{"formula": "ordered Ba1.5Ca1.5SbN", "sg": "P6_3/mmc, hexagonal", "xc": "a photodiode's simulation (drift-diffusion, with HSE06's gap and carriers and r2SCAN+rVV10's spectrum)", "η × f_3dB [GHz]": 0.00, "quantum efficiency at a wavelength of 980 nm [%]": 0.00}
{"formula": "Cu2CdSiTeS3", "sg": "Pmn2_1, orthorhombic", "xc": "DFT (r2SCAN)", "net spin moment [μB/atom]": 0.00}